{"formula": "(210)-oriented LiO surface", "sg": "Fm-3m, cubic", "xc": "GGA-PBE", "work function φ [eV]": 5.74}